compound  symmetry  method  result
CaLaPd5P2  P4/mmm  DFT (r2SCAN)  plasma energy 3.14 eV; rms Fermi velocity ⟨v_F²⟩^(1/2) 6.10 ×10⁵ m/s; bulk resistivity × electron mean free path 31.2 ×10⁻¹⁶ Ω m²; smallest principal plasma frequency 2.27 eV; largest intraband plasma frequency 3.49 eV; ρλ product along the best axis 25.6 ×10⁻¹⁶ Ω m²
YCu  Cmcm  DFT (r2SCAN)  plasma energy 3.69 eV; rms Fermi velocity ⟨v_F²⟩^(1/2) 3.61 ×10⁵ m/s; bulk resistivity × electron mean free path 14.3 ×10⁻¹⁶ Ω m²; smallest principal plasma frequency 3.30 eV; largest intraband plasma frequency 3.99 eV; ρλ product along the best axis 11.9 ×10⁻¹⁶ Ω m²
CrNi6Au  P4/mmm  DFT (r2SCAN)  plasma energy 3.62 eV; rms Fermi velocity ⟨v_F²⟩^(1/2) 2.59 ×10⁵ m/s; bulk resistivity × electron mean free path 11.0 ×10⁻¹⁶ Ω m²; smallest principal plasma frequency 2.92 eV; largest intraband plasma frequency 3.93 eV; ρλ product along the best axis 9.53 ×10⁻¹⁶ Ω m²
FrReBr6  C2/c  r2SCAN+rVV10  plasma energy 0.81 eV; rms Fermi velocity ⟨v_F²⟩^(1/2) 1.24 ×10⁵ m/s; bulk resistivity × electron mean free path 99.4 ×10⁻¹⁶ Ω m²; smallest principal plasma frequency 0.44 eV; largest intraband plasma frequency 1.01 eV; ρλ product along the best axis 63.8 ×10⁻¹⁶ Ω m²
RhGa3  P4_2/mnm  DFT (r2SCAN)  plasma energy 1.82 eV; rms Fermi velocity ⟨v_F²⟩^(1/2) 3.77 ×10⁵ m/s; bulk resistivity × electron mean free path 59.1 ×10⁻¹⁶ Ω m²; smallest principal plasma frequency 1.55 eV; largest intraband plasma frequency 2.27 eV; ρλ product along the best axis 39.1 ×10⁻¹⁶ Ω m²
Ca2YPt  Amm2  DFT (r2SCAN)  plasma energy 3.12 eV; rms Fermi velocity ⟨v_F²⟩^(1/2) 4.39 ×10⁵ m/s; bulk resistivity × electron mean free path 23.5 ×10⁻¹⁶ Ω m²; smallest principal plasma frequency 2.30 eV; largest intraband plasma frequency 3.59 eV; ρλ product along the best axis 19.0 ×10⁻¹⁶ Ω m²
Pa2CoC2  I4/mmm  DFT (r2SCAN)  plasma energy 2.74 eV; rms Fermi velocity ⟨v_F²⟩^(1/2) 2.93 ×10⁵ m/s; bulk resistivity × electron mean free path 20.8 ×10⁻¹⁶ Ω m²; smallest principal plasma frequency 1.37 eV; largest intraband plasma frequency 3.21 eV; ρλ product along the best axis 15.8 ×10⁻¹⁶ Ω m²
YCu4Ga8  I4/mmm  DFT (r2SCAN)  plasma energy 5.47 eV; rms Fermi velocity ⟨v_F²⟩^(1/2) 7.92 ×10⁵ m/s; bulk resistivity × electron mean free path 13.8 ×10⁻¹⁶ Ω m²; smallest principal plasma frequency 5.41 eV; largest intraband plasma frequency 5.59 eV; ρλ product along the best axis 13.1 ×10⁻¹⁶ Ω m²
CsOsTaO6  Imma  DFT (r2SCAN)  plasma energy 1.01 eV; rms Fermi velocity ⟨v_F²⟩^(1/2) 0.99 ×10⁵ m/s; bulk resistivity × electron mean free path 68.6 ×10⁻¹⁶ Ω m²; smallest principal plasma frequency 0.45 eV; largest intraband plasma frequency 1.54 eV; ρλ product along the best axis 41.2 ×10⁻¹⁶ Ω m²
Er2NiAs2  P63/mmc  DFT (r2SCAN)  plasma energy 2.10 eV; rms Fermi velocity ⟨v_F²⟩^(1/2) 3.99 ×10⁵ m/s; bulk resistivity × electron mean free path 48.2 ×10⁻¹⁶ Ω m²; smallest principal plasma frequency 1.69 eV; largest intraband plasma frequency 2.28 eV; ρλ product along the best axis 42.9 ×10⁻¹⁶ Ω m²
La2Ni4ZnSn3  P-4m2  DFT (r2SCAN)  plasma energy 3.68 eV; rms Fermi velocity ⟨v_F²⟩^(1/2) 3.97 ×10⁵ m/s; bulk resistivity × electron mean free path 15.5 ×10⁻¹⁶ Ω m²; smallest principal plasma frequency 3.00 eV; largest intraband plasma frequency 3.97 eV; ρλ product along the best axis 13.0 ×10⁻¹⁶ Ω m²
Ca5Au5Zn2  C2/m  DFT (r2SCAN)  plasma energy 3.88 eV; rms Fermi velocity ⟨v_F²⟩^(1/2) 5.34 ×10⁵ m/s; bulk resistivity × electron mean free path 19.1 ×10⁻¹⁶ Ω m²; smallest principal plasma frequency 3.53 eV; largest intraband plasma frequency 4.05 eV; ρλ product along the best axis 17.1 ×10⁻¹⁶ Ω m²
Y2RuAl3  R-3m  DFT (r2SCAN)  plasma energy 4.00 eV; rms Fermi velocity ⟨v_F²⟩^(1/2) 4.26 ×10⁵ m/s; bulk resistivity × electron mean free path 13.8 ×10⁻¹⁶ Ω m²; smallest principal plasma frequency 3.90 eV; largest intraband plasma frequency 4.05 eV; ρλ product along the best axis 13.7 ×10⁻¹⁶ Ω m²
Y8As4PSe3  R-3m  DFT (r2SCAN)  plasma energy 4.52 eV; rms Fermi velocity ⟨v_F²⟩^(1/2) 8.44 ×10⁵ m/s; bulk resistivity × electron mean free path 20.6 ×10⁻¹⁶ Ω m²; smallest principal plasma frequency 4.47 eV; largest intraband plasma frequency 4.54 eV; ρλ product along the best axis 20.5 ×10⁻¹⁶ Ω m²
CaFeRhAs2  I-4m2  DFT (r2SCAN)  plasma energy 1.90 eV; rms Fermi velocity ⟨v_F²⟩^(1/2) 1.87 ×10⁵ m/s; bulk resistivity × electron mean free path 29.6 ×10⁻¹⁶ Ω m²
La2Ir4CuP3  P-4m2  DFT (r2SCAN)  plasma energy 3.01 eV; rms Fermi velocity ⟨v_F²⟩^(1/2) 4.41 ×10⁵ m/s; bulk resistivity × electron mean free path 24.7 ×10⁻¹⁶ Ω m²; smallest principal plasma frequency 1.91 eV; largest intraband plasma frequency 3.44 eV; ρλ product along the best axis 19.0 ×10⁻¹⁶ Ω m²
CaAg2Au4Al  R-3m  DFT (r2SCAN)  plasma energy 5.92 eV; rms Fermi velocity ⟨v_F²⟩^(1/2) 10.3 ×10⁵ m/s; bulk resistivity × electron mean free path 15.0 ×10⁻¹⁶ Ω m²; smallest principal plasma frequency 4.54 eV; largest intraband plasma frequency 6.50 eV; ρλ product along the best axis 12.9 ×10⁻¹⁶ Ω m²
Ta4Nb2Fe7  R-3m  DFT (r2SCAN)  plasma energy 2.23 eV; rms Fermi velocity ⟨v_F²⟩^(1/2) 1.89 ×10⁵ m/s; bulk resistivity × electron mean free path 20.5 ×10⁻¹⁶ Ω m²; smallest principal plasma frequency 1.44 eV; largest intraband plasma frequency 2.53 eV; ρλ product along the best axis 16.1 ×10⁻¹⁶ Ω m²
Na4PaO5  I4/m  DFT (r2SCAN)  plasma energy 1.08 eV; rms Fermi velocity ⟨v_F²⟩^(1/2) 1.01 ×10⁵ m/s; bulk resistivity × electron mean free path 47.7 ×10⁻¹⁶ Ω m²; transport spin polarisation -100 %
TaNiCu  P-6m2  DFT (r2SCAN)  plasma energy 5.73 eV; rms Fermi velocity ⟨v_F²⟩^(1/2) 4.92 ×10⁵ m/s; bulk resistivity × electron mean free path 7.95 ×10⁻¹⁶ Ω m²; smallest principal plasma frequency 5.21 eV; largest intraband plasma frequency 6.65 eV; ρλ product along the best axis 6.55 ×10⁻¹⁶ Ω m²
Rb3Pu2HfS6  C2/m  r2SCAN+rVV10  plasma energy 0.69 eV; rms Fermi velocity ⟨v_F²⟩^(1/2) 1.02 ×10⁵ m/s; bulk resistivity × electron mean free path 125 ×10⁻¹⁶ Ω m²; smallest principal plasma frequency 0.38 eV; largest intraband plasma frequency 0.84 eV; ρλ product along the best axis 76.0 ×10⁻¹⁶ Ω m²
LaPd3Au2  P6/mmm  DFT (r2SCAN)  plasma energy 3.98 eV; rms Fermi velocity ⟨v_F²⟩^(1/2) 5.61 ×10⁵ m/s; bulk resistivity × electron mean free path 19.3 ×10⁻¹⁶ Ω m²; smallest principal plasma frequency 3.09 eV; largest intraband plasma frequency 5.34 eV; ρλ product along the best axis 12.3 ×10⁻¹⁶ Ω m²
Cr2MnAuN  Pmm2  DFT (r2SCAN)  plasma energy 3.02 eV; rms Fermi velocity ⟨v_F²⟩^(1/2) 4.24 ×10⁵ m/s; bulk resistivity × electron mean free path 23.7 ×10⁻¹⁶ Ω m²; smallest principal plasma frequency 2.41 eV; largest intraband plasma frequency 3.49 eV; ρλ product along the best axis 19.4 ×10⁻¹⁶ Ω m²
Nb14WPt  Cmmm  DFT (r2SCAN)  plasma energy 5.64 eV; rms Fermi velocity ⟨v_F²⟩^(1/2) 4.89 ×10⁵ m/s; bulk resistivity × electron mean free path 8.08 ×10⁻¹⁶ Ω m²; smallest principal plasma frequency 4.93 eV; largest intraband plasma frequency 6.69 eV; ρλ product along the best axis 5.74 ×10⁻¹⁶ Ω m²
La8GeAs5  I-4  r2SCAN+rVV10  plasma energy 2.11 eV; rms Fermi velocity ⟨v_F²⟩^(1/2) 2.18 ×10⁵ m/s; bulk resistivity × electron mean free path 25.4 ×10⁻¹⁶ Ω m²; smallest principal plasma frequency 2.09 eV; largest intraband plasma frequency 2.15 eV; ρλ product along the best axis 25.4 ×10⁻¹⁶ Ω m²
YMg3Al8  P3m1  DFT (r2SCAN)  plasma energy 4.37 eV; rms Fermi velocity ⟨v_F²⟩^(1/2) 6.77 ×10⁵ m/s; bulk resistivity × electron mean free path 18.6 ×10⁻¹⁶ Ω m²; smallest principal plasma frequency 3.54 eV; largest intraband plasma frequency 4.73 eV; ρλ product along the best axis 16.2 ×10⁻¹⁶ Ω m²
ZrTi3Ir4  P4/mmm  DFT (r2SCAN)  plasma energy 4.30 eV; rms Fermi velocity ⟨v_F²⟩^(1/2) 4.79 ×10⁵ m/s; bulk resistivity × electron mean free path 14.0 ×10⁻¹⁶ Ω m²; smallest principal plasma frequency 3.74 eV; largest intraband plasma frequency 5.24 eV; ρλ product along the best axis 9.01 ×10⁻¹⁶ Ω m²
ScTiN2  P4/mmm  DFT (r2SCAN)  plasma energy 5.81 eV; rms Fermi velocity ⟨v_F²⟩^(1/2) 6.89 ×10⁵ m/s; bulk resistivity × electron mean free path 10.3 ×10⁻¹⁶ Ω m²; smallest principal plasma frequency 5.68 eV; largest intraband plasma frequency 6.05 eV; ρλ product along the best axis 9.81 ×10⁻¹⁶ Ω m²
ScTiAg4  P4/mmm  DFT (r2SCAN)  plasma energy 3.15 eV; rms Fermi velocity ⟨v_F²⟩^(1/2) 4.39 ×10⁵ m/s; bulk resistivity × electron mean free path 23.1 ×10⁻¹⁶ Ω m²; smallest principal plasma frequency 2.05 eV; largest intraband plasma frequency 3.57 eV; ρλ product along the best axis 17.8 ×10⁻¹⁶ Ω m²
Sc6C2Sb3  I4/mmm  DFT (r2SCAN)  plasma energy 1.78 eV; rms Fermi velocity ⟨v_F²⟩^(1/2) 2.62 ×10⁵ m/s; bulk resistivity × electron mean free path 45.4 ×10⁻¹⁶ Ω m²; smallest principal plasma frequency 0.73 eV; largest intraband plasma frequency 2.11 eV; ρλ product along the best axis 32.6 ×10⁻¹⁶ Ω m²
CsCl-type AuZn  -  DFT (r2SCAN)  plasma energy 9.65 eV; rms Fermi velocity ⟨v_F²⟩^(1/2) 15.6 ×10⁵ m/s; bulk resistivity × electron mean free path 8.28 ×10⁻¹⁶ Ω m²
La6Sb3As2Te  C2/m  r2SCAN+rVV10  plasma energy 2.62 eV; rms Fermi velocity ⟨v_F²⟩^(1/2) 6.28 ×10⁵ m/s; bulk resistivity × electron mean free path 46.0 ×10⁻¹⁶ Ω m²; smallest principal plasma frequency 2.24 eV; largest intraband plasma frequency 2.87 eV; ρλ product along the best axis 39.5 ×10⁻¹⁶ Ω m²